Calculated properties

bare CoSi2(111), ending in a Si-Co-Si trilayer, ordered monolayer of the thiol C10H5F17S (R-SH → RS* + ½ H2, R = 1H,1H,2H,2H-perfluorodecyl), 1-molecule cell, 2.73 molecules/nm²; rev-vdW-DF2 (remark: this kind of calculation missed its lab check; such changes were mostly too negative); work function shift relative to the uncoated surface -0.18 eV
cubic BAs (space group F-43m), vacancy of B next to interstitial H, charge -2, nearly C3v symmetry, atom: the defect's H, with 1 As as neighbours; DFT-r2SCAN (remark: the structure may be metastable in r2SCAN; may depend on the cell's size and k-points); highest local vibrational mode (LVM) frequency with only this atom allowed to move 2005 cm⁻¹; Einstein-oscillator wavenumber ν̃_E for one atom vibrating along its second-stiffest axis in an otherwise rigid lattice 267 cm⁻¹
tetragonal O$_{3}$SrTi, Re$_{Ti}$ defect, total magnetization (μB): 0 for q = +3, 1 for q = +2; DD-r²SCAN (remark: the carrier changes its orbital on the way; depends on the cell's size; may include a distortion of the host itself; such barriers missed their lab check, and real ones can be far lower); Marcus activation energy for electron capture by the defect in charge state +3 0.10 eV; classical thermal barrier for hole capture from the 1D configuration-coordinate model, starting charge state +2 0.43 eV; Marcus barrier for hole capture in charge state +2 0.42 eV
*SiH$_{2}$OC(CF$_{3}$)(CHC(CF$_{3}$)(O)) dissociation to *hfac + *SiH$_{2}$ on Ir(100), hfac: hexafluoroacetylacetonate; rev-vdW-DF2 (remark: this method missed its lab check; the saddle is mainly another motion than the bond's breaking; further bonds break past the saddle); barrier height from the adsorbed reactant to the transition state 0.30 eV
clean ($\bar{1}$11)-oriented slab of monoclinic ZrO$_{2}$, etch step *OH + *OH → *O + H2O(g) (H2O forming from OH and a neighbouring OH; once the site has reacted with 2 HCl), 1.33 nm² slab cell; transition-state theory on rev-vdW-DF2//r²SCAN+rVV10 (remark: not checked against measurements; the initial surface may have a lower form; the products lie above the transition state); log10 of the rate constant for crossing the barrier (in s⁻¹) at 25 °C -9.7; log10 of the rate constant for crossing the barrier (in s⁻¹) at 250 °C 0.2; log10 of the rate constant for crossing the barrier (in s⁻¹) at 600 °C 5.4
Cu (space group Fm$\bar{3}$m, No. 225), pair of substitutional rhodium (replacing copper) and interstitial nitrogen atoms, supercell with 108 lattice sites; DFT-r2SCAN (remark: not checked against measurements; only an order of magnitude, with no vibrational entropy); common logarithm of the equilibrium pair formation constant at 100 °C (pairs over the product of unbound solutes, each normalised per host atom, at infinite dilution) 2.4; common logarithm of the equilibrium pair formation constant at 400 °C (pairs over the product of unbound solutes, each normalised per host atom, at infinite dilution) 1.9
Si$_{0.5}$Ge$_{0.5}$(100)-(2×1), with one Cl on each dimer atom, etch step H(g) → H (on its neighbour Si), with the surface's Si-Si parted (the first reaction of H• near the Si-Si back bond of (*Ge)(*GeCl)(*Si)SiCl), 1.22 nm² slab cell; RPBE//r²SCAN+rVV10 (remark: r2SCAN+rVV10 missed its lab check on barriers; a lower path may exist; another bond may react more easily; one random arrangement of the alloy; semilocal DFT tends to lower or remove radicals' barriers; the saddle may be that of another motion); reaction barrier with respect to the adsorbed reactant 0.13 eV; energy of the transition state relative to the isolated reactants 0.20 eV; activation energy of the reverse reaction 1.01 eV; maximum energy climb along the reaction path, from any state to a later one 0.20 eV
*N(CH$_{3}$)$_{2}$ → *CH$_{3}$NCH$_{2}$ + *H on Mo$_{5}$Si$_{3}$(110) (Si-terminated); RPBE//rev-vdW-DF2; barrier height from the adsorbed reactant to the transition state 1.40 eV
monoclinic HfO2 (space group P21/c), Sn on Hf's site next to Y on Hf's site, charge 0, spin 1/2, about C1 symmetry, nucleus: Hf with 7 O at 2.00 to 2.32 Å, 2.16 Å from the atom with the most spin; DD-PBE0 on HSE06 geometries; net spin within the atom's Voronoi cell -0.015 electrons
a-SiO$_{2}$ with F coverage of 4.1 nm⁻², O atom (bonded to C and Hf; one of 3 alike) of intact adsorbed Hf(OMe)4, 0.69 nm⁻² coverage; HSE06 ΔSCF on r²SCAN+rVV10 geometries (remark: its lab check passed, but had no case like this; one small patch, and a learned potential made the glass; the surface is metastable, as it has a lower form; at best metastable, as a reacted form is lower); E$_{B}$(O 1s) (adsorbate-free surface E$_{vac}$ = 0, calibrated to one experimental line) 537.57 eV; oxygen 1s core-electron binding energy shift (ΔCEBE) from the same level in the substrate -1.24 eV
Rh (space group Fm$\bar{3}$m, No. 225), freestanding 1.67-nm-diameter nanowire oriented along the [110] direction, longitudinal transport at 300 K, 43 atoms per period; DFT-r2SCAN (remark: not checked against measurements; magnetic here, unlike the bulk, perhaps spuriously; functionals differ widely on its moments); ballistic conductance 42.4 G₀; ballistic conductance per unit cross-sectional area 1.49 ×10¹⁵ S/m²; conductance per unit cross section relative to bulk in the ballistic limit 0.645; σ/σ$_{bulk}$ (same constant τ) 0.385; majority-spin ballistic conductance fraction G$_{maj}$/(G$_{maj}$ + G$_{min}$) 51 %
4H-CSi, Sc$_{Si}$–v$_{C}$, C_h–Si_k site pair, total magnetization 0 μ_B (q = -1) and 1 μ_B (q = -2); HISS (remark: the spin is unsure; a lower electronic state was found; such values missed their lab check); vertical luminescence energy for conduction-band electron capture, initial defect charge -1 0.14 eV; optical ionization energy (vertical) for electron detrapping from charge -2 1.22 eV; photon energy of vertical emission on hole capture at charge -2, if radiative 2.46 eV; vertical photoionisation energy for hole release from charge state -1 3.54 eV
w-AlN, Sc$_{Al}$–v$_{Al}$, charge -1, spin 1, about Cs symmetry, nucleus: Al with 4 N at 1.87 to 1.89 Å, 1.89 Å from the atom with the most spin, mean of 2 alike; DFT-HSE06 (remark: the isotropic part lacks core polarization); smallest-magnitude principal component of A(²⁷Al) -11.0 MHz; ²⁷Al principal hyperfine constant A$_{ii}$ (middle in magnitude) -12.9 MHz; largest-magnitude principal value of the ²⁷Al hyperfine tensor -13.3 MHz
N$_{2}$OSi$_{2}$ (space group Cmc2$_{1}$, No. 36), sinoite-type, axes ordered c < b < a, [001] uniaxial tension, transverse and shear stresses relaxed; RPBE (remark: not checked against measurements); engineering strain corresponding to the ideal tensile strength 20 %
HfO$_{4}$Zr (space group Pc, No. 7), W$_{Hf}$–v$_{Zr}$, polar orthorhombic phase, Hf and Zr in alternate (001) planes, charge -3, spin 1/2, about C1 symmetry, nucleus: Hf with 7 O at 1.98 to 2.36 Å, 3.74 Å from the atom with the most spin; PBEsol on HSE06 geometries; net spin within the atom's Voronoi cell 0.004 electrons
clean Mo(110) surface, surface Mo atom (bonded to 10 Mo, and to Al of the adsorbate; 0.1 Å below the adsorbate-free surface's top heavy atom) beside the adsorbed product of the step AlHMe2 → AlMe2* + H*, 0.89 nm⁻² coverage; r²SCAN+rVV10 (remark: the product may have lower forms); shortest Mo–Mo bond length 2.61 Å; maximum Mo–Mo bond length 3.25 Å; interatomic distance of the Mo-Al bond (substrate to adsorbate) 2.69 Å
in-plane Ni diffusion at the Rh(111)/TiN(111) coincidence interface (Ti-terminated TiN), 16:13 surface unit cells, twist angle 13.9°, in-plane strain in TiN of -0.4% and -0.4%; RPBE (remark: the same calculation in r2SCAN missed its lab check; an idealized interface; metastable, as the host can rebuild around the defect); activation energy for diffusion along [$\bar{1}$01] (including any defect formation energy) 2.98 eV; activation energy for diffusion along [1$\bar{2}$1] (including any defect formation energy) 2.98 eV; change in diffusion activation energy from bulk to boundary (direction of lowest activation energy) -0.21 eV; activation energy of the triple product sδD_gb minus that of bulk diffusion (easiest direction) -0.35 eV
Ru (space group P6$_{3}$/mmc, No. 194), atomic silicon adsorbed on the (0001) surface, A-type step (close-packed, square microfacet) on the unreconstructed stepped (01$\bar{1}$9) surface, terraces averaging 10.5 Å in width between alternating A- and B-type steps, Si adsorbed in an hcp hollow at the terrace center, coordinated to 3 terrace Ru, 1 Si per 8.1 Å of step length; DFT-PBEsol (remark: converged only to about 0.04 eV); change in work function (Φ − Φ$_{clean}$) -0.03 eV
corundum (Al$_{2}$O$_{3}$), Ga$_{Al}$–La$_{Al}$, charge -1, spin 1/2, about C1 symmetry, nucleus: O with 3 Al at 1.82 to 1.94 Å, 1 Ga at 2.13 Å and 1 La at 2.80 Å, 2.13 Å from the atom with the most spin; DFT-HSE06 (remark: this charge is never the stable one); spin-up minus spin-down p occupation in the atom's PAW sphere 0.080 electrons
gas-phase dissociative ionization e⁻ + SbH2(NHtBu) → SbH2 + NHtBu⁺ (rearranged) + 2 e⁻; B2GP-PLYP-D3(BJ)//ωB97X-D3(BJ) (remark: not checked against measurements); E$_{th}$ (thermochemical, 0 K) 7.26 eV
single silver adatom at the B-type step edge, with its triangular microfacet, on hafnium (0001); RPBE (remark: the same calculation in r2SCAN+rVV10 missed its lab check on metal adatoms); adatom binding energy at the foot of the step, relative to the free atom (negative if bound) -2.753 eV
GaSb-I, Mg$_{i}$ defect, charge state +2; PBEsol (partly with r²SCAN force constants) + T-matrix (remark: not checked against measurements; the defect's scattering is probably a little low; a charged defect's resonance can depend on the cell's size; the host's gap nearly or wholly closes in this functional); lowest resonance frequency in phonon scattering from the phase shifts, including broad resonances 2.5 THz
amorphous phase of In-Ga-Zn-O with 2:3:1 cation stoichiometry, O atom (bonded to 1 In, 2 Ga and 1 Zn; 2.79 Å from the defect) at an O vacancy (charge +2; the missing O was bonded to 1 In and 2 Ga; nearest metals Ga at 2.3 Å, Ga at 2.4 Å, In at 2.6 Å, Zn at 2.8 Å and Ga at 3.1 Å); LAK on r²SCAN geometries (remark: such values missed their lab check; a learned potential made the glass; includes a lasting rearrangement of the glass); oxygen-17 quadrupolar coupling C_Q -1.88 MHz
the reactant complex of the gas-phase ligand exchange IrHF5 + SiH4 → IrH2F4 + SiH3F, quartet; ωB97X-D3(BJ); S − ΣS(free reactants) at 298 K, 1 bar -84.5 J/(mol K); q$_{Hirshfeld}$ (first reactant fragment) 0.03 e; α minus β electron population on the first reactant's atoms 3.00
CNTi$_{2}$ (space group I4$_{1}$/amd, No. 141), vacancy-assisted Hf migration, ordered alloy, substitutional on the Ti site, paired with a Ti vacancy; optB86b-vdW on r²SCAN geometries (remark: the same calculation in r2SCAN missed its lab check; diffusion in real samples may be far faster); diffusion activation energy at the equilibrium vacancy concentration, bulk Ti reference 10.32 eV
orthorhombic Sb$_{2}$Se$_{3}$, B$_{i}$ defect; DFT-HSE06 (remark: a lower state may be missing; this method missed its lab check); transition level ε(1+/3+) measured from the VBM 0.52 eV; transition level ε(1+/3+) measured down from the CBM 0.92 eV; transition level ε(1−/1+) measured from the VBM 1.29 eV; transition level ε(1−/1+) measured down from the CBM 0.16 eV
vitreous MgSiO$_{3}$, reaction Si-O + H2 → Si-H + H-O of one molecule with one Si-O bond, at one 1.62 Å bond picked for a low product, with the attacked Si bonded to 4 O, and the leaving O to 1 Si and 2 Mg at angles of 91° and 170° to the bond, with the molecule beside it, before it reacts; r²SCAN+rVV10 (remark: a learned potential made the glass; other bonds change too); net atomic charge on the attacked Si (Bader) 3.22 e; AIM charge on the departing oxygen atom -1.63 e; partial charge (Bader) on the attacking H of the molecule 0.02 e; Bader charge on the transferred H atom -0.03 e
[Ga(NH$_{2}$OH)$_{2}$(H$_{2}$O)$_{4}$]³⁺(aq) + NH$_{2}$OH(aq) ⇌ [Ga(NH$_{2}$OH)$_{3}$(H$_{2}$O)$_{3}$]³⁺(aq) + H$_{2}$O, ligand, in any protonation state: hydroxylamine; r²SCAN-D4/SMD//B3LYP-D4 with no outer waters (remark: the same calculation in ωB97M-V/SMD missed its lab check; the method's mean absolute error on like measurements is 10.1 log units); log10 K$_{assoc}$ at T = 25 °C 5.7
one Br atom on free-standing monolayer h-BN with a four-atom hole (one N and its three neighbours); HSE06-D3(BJ) on r²SCAN+rVV10 geometries (remark: r2SCAN+rVV10 missed the one such barrier measured; bonds of the sheet break open; the top is no saddle, but the path's highest minimum; partly strain, at r2SCAN+rVV10's lattice constant); transition-state energy for permeation relative to the free atom -2.25 eV; E$_{TS}$ for penetration relative to ½ Br$_{2}$ -1.10 eV; energy relative to an adatom on the pristine sheet, at the transition state for passing through -1.82 eV
amorphous In-Ga mixed oxide with a molar In-to-Ga ratio of 3:1, In atom (bonded to 5 O and 1 H; to 5 O without the defect; 2.25 Å from the defect) at interstitial H (charge -1; as H on metal; nearest metals Ga at 1.7 Å, In at 2.3 Å, Ga at 2.9 Å, Ga at 3.2 Å and In at 3.3 Å); HSE06 on r²SCAN geometries (remark: such values missed their lab check, which had only other elements; a learned potential made the glass; usually not the lowest form at this charge); ¹¹⁵In C_Q -129 MHz
layered hexagonal (held flat) AlN with Mg on 12.5% of the cation sites and Hf on 12.5% of the cation sites, with the dopants filling whole columns along c, stress-free, Al36Mg6Hf6N48 cell; HSE06 on r²SCAN+rVV10 geometries (remark: not checked against measurements); VBO vs. wurtzite phase, anion-site alignment 1.04 eV; LUMO level relative to the wurtzite phase's LUMO, aligned at the anions -0.28 eV
Si substituting for C close to the interface between Al$_{2}$O$_{3}$ and 4H-SiC(0001), 0.5 Å into 4H-SiC from interface 2, the C face (000$\bar{1}$) against Al$_{2}$O$_{3}$, site bonded to 1 O + 3 Si; DFT-HSE06 (remark: one site in one model; involves a charge that breaks a bond of the interface's own; not converged with the cell's size; this method missed its lab check); effective correlation energy U_eff at charge state 0 1.37 eV; effective correlation energy U_eff at charge state -1 -0.65 eV